At the transition-state theory on rev-vdW-DF2//r²SCAN+rVV10 level, the reaction [C4H9S]* + ZnEt2 → Et* + [C4H9S]ZnEt (ZnEt2 = diethylzinc) at a full inhibitor layer of butanethiol (bound by BuSH + OH* → C4H9S* + H2O; 3.3 per nm²), less one molecule per cell, on amorphous HfO₂ film surface with an areal OH density of 6.7/nm² (1.19 nm² periodic slab, gas held at 10 Pa) (remark: not checked against measurements; one patch of a glass that a learned potential made; the product can fall back, so it assumes a further step that takes 1 s; with estimated vibrations) shows a log10 of the net rate per site in s⁻¹, ignoring competing reactions (150 °C) of -15.9, a log10 of the net rate per site in s⁻¹, ignoring competing reactions (250 °C) of -12.0 and a log10 of the net rate per site in s⁻¹, ignoring competing reactions (350 °C) of -9.3.

At the transition-state theory on rev-vdW-DF2//r²SCAN+rVV10 level, the reaction Ru(chd)(CO)3 → Ru(CO)3* + chd* (Ru(chd)(CO)3 = tricarbonyl(1,3-cyclohexadiene)ruthenium) at a full inhibitor layer of butanethiol (bound by BuSH → C4H9S* + ½ H2; 6.1 per nm²) on bare (111) face of copper (1.48 nm² periodic slab, gas held at 10 Pa) (remark: not checked against measurements; a surface atom is drawn up, over an unknown barrier; from a constrained structure, not a true saddle; its electronic state is in doubt; the final products' energy is unknown; the top may be a constrained point on the way into the layer; with estimated vibrations) shows a log10 of the net rate per site in s⁻¹, ignoring competing reactions (150 °C) of -40.7, a log10 of the net rate per site in s⁻¹, ignoring competing reactions (250 °C) of -33.3 and a log10 of the net rate per site in s⁻¹, ignoring competing reactions (350 °C) of -28.2.

According to transition-state theory on optB88-vdW//r²SCAN+rVV10, the reaction Mo(CO)6 → Mo(CO)5* + CO* at a full inhibitor layer of methanesulfonic acid (bound by MeSO3H → CH3SO3* + ½ H2; 5.6 per nm²), less one molecule per cell, on clean TiN(100) surface (1.78 nm² periodic slab, gas held at 10 Pa) (remark: not checked against measurements; a surface atom is drawn up, over an unknown barrier; from a constrained structure, not a true saddle; its electronic state is in doubt; the final products' energy is unknown; with estimated vibrations) has a log10 of the net rate per site in s⁻¹, ignoring competing reactions (150 °C) of -41.9, a log10 of the net rate per site in s⁻¹, ignoring competing reactions (250 °C) of -34.3 and a log10 of the net rate per site in s⁻¹, ignoring competing reactions (350 °C) of -29.1.